Simulation summary

With PET-OMat-S (machine-learned potential), we obtain for Co3Pd3In2Bi2 (Pmm2) a formation energy from the elements of 0.07 eV/atom.
With PBE+rVV10L, we obtain for TiOTe (P3m1) a formation energy from the elements of -1.71 eV/atom.
Calculations on CuFPSn (P4/mmm, No. 123) with SCAN (remark: doubtful: it includes the strain energy of another functional's geometry) yield a formation energy from the elements of -0.69 eV/atom.
With revTPSS, we obtain for C₂WZr (Pmm2, No. 25) a formation energy from the elements of -0.13 eV/atom.
Calculations on Hf₂Se₄Te₂Zr (P3m1, No. 156) with optB88-vdW (remark: doubtful: it includes the strain energy of another functional's geometry) yield a formation energy from the elements of -1.22 eV/atom.
Calculations on CaMg₄Ta (P6̄m2, No. 187) with LAK (remark: doubtful: it includes the strain energy of another functional's geometry) yield a formation energy from the elements of 0.27 eV/atom.
Calculations on AlGaIn₂S₆ (P6̄m2, No. 187) with PBE yield a formation energy from the elements of -0.59 eV/atom.
Calculations on HfWS3Se (P3m1) with PBE+D3(BJ) yield a formation energy from the elements of -1.07 eV/atom.
Calculations on Ge2N2O (Cmc21) with WC (remark: doubtful: it includes the strain energy of another functional's geometry) yield a formation energy from the elements of -0.57 eV/atom.
Calculations on Pt₃SSe₅ (P3m1, No. 156) with r2SCAN (remark: doubtful: it includes the strain energy of another functional's geometry) yield a formation energy from the elements of -0.43 eV/atom.
Calculations on ZrTiSn2S4Se4 (P3m1) with rev-vdW-DF2 yield a formation energy from the elements of -0.91 eV/atom.
When CaTeO3 (phase not stated) is measured, the formation enthalpy is -1123 kJ/mol. With r2SCAN, we obtain for CaTeO3 (P21/m) (remark: doubtful: it includes the strain energy of another functional's geometry) a formation energy from the elements of -2.10 eV/atom.
Calculations on O₉Pb₃TiZr₂ (Amm2, No. 38) with PBE yield a formation energy from the elements of -2.41 eV/atom.
Calculations on Pb₂S₂SnTe (I4mm, No. 107) with LAK (remark: doubtful: it includes the strain energy of another functional's geometry) yield a formation energy from the elements of -0.50 eV/atom.
With PBEsol, we obtain for CoFe₂Pt (I4/mmm, No. 139) a formation energy from the elements of -0.07 eV/atom.
With LDA, we obtain for Bi2InN3 (P-3m1) (remark: doubtful: it includes the strain energy of another functional's geometry) a formation energy from the elements of 0.39 eV/atom.
Calculations on CoFe₃Ni₈ (Pmmm, No. 47) with PBEsol yield a formation energy from the elements of -0.07 eV/atom.
With r2SCAN, we obtain for scheelite-type AsO₄Sm (remark: doubtful: it includes the strain energy of another functional's geometry) a formation energy from the elements of -2.45 eV/atom.
With PET-OMat-S (machine-learned potential), we obtain for GeInScSe₄ (I4̄m2, No. 119) a formation energy from the elements of -0.73 eV/atom.
With PBEsol, we obtain for Ag₆Co₅Cu (P3m1, No. 156) (remark: doubtful: it includes the strain energy of another functional's geometry) a formation energy from the elements of 0.30 eV/atom.
Calculations on Cu₄GeO₈Si (I4̄, No. 82) with r2SCAN (remark: doubtful: it includes the strain energy of another functional's geometry) yield a formation energy from the elements of -1.28 eV/atom.
With WC, we obtain for Ba₂NbO₆Zr (P4/mmm, No. 123) (remark: doubtful: it includes the strain energy of another functional's geometry) a formation energy from the elements of -3.25 eV/atom.
Calculations on Ca₃S₄Te₃Zr₂ (I4mm, No. 107) with MACE-MPA-0 (machine-learned potential) yield a formation energy from the elements of -1.30 eV/atom.
With r²SCAN+rVV10, we obtain for Mg₃O₄Zn (P4/mmm, No. 123) a formation energy from the elements of -2.67 eV/atom.
Calculations on CdPb₅Te₆ (C2/m, No. 12) with LDA (remark: doubtful: it includes the strain energy of another functional's geometry) yield a formation energy from the elements of -0.32 eV/atom.
With PBEsol, we obtain for AlB₂GaP₄ (Pmm2, No. 25) a formation energy from the elements of 0.29 eV/atom.
Calculations on CCr₂N (R3̄m, No. 166) (spins ferromagnetic) with PBEsol yield a formation energy from the elements of -0.19 eV/atom.
Calculations on CCa₄I₂Se (C2/m, No. 12) with r2SCAN (remark: doubtful: it includes the strain energy of another functional's geometry) yield a formation energy from the elements of -1.37 eV/atom.
Calculations on CuSi₂Zn (Pmn2₁, No. 31) with rSCAN (remark: doubtful: it includes the strain energy of another functional's geometry) yield a formation energy from the elements of 0.29 eV/atom.
In experiments on NaNbO3 (rhombic, Pbcm), the formation enthalpy is -1325 kJ/mol (298 K). Calculations on tetragonal NaNbO₃ (P4/mbm, No. 127) with SevenNet-0 (machine-learned potential) yield a formation energy from the elements of -2.44 eV/atom.
With PBE, we obtain for MgO₃Zn₂ (Cmc2₁, No. 36) (Cmc21 order with 44% unlike pairs) a formation energy from the elements of -1.85 eV/atom.
Calculations on Al₆NP₅ (P31m, No. 157) with LAK yield a formation energy from the elements of -0.80 eV/atom.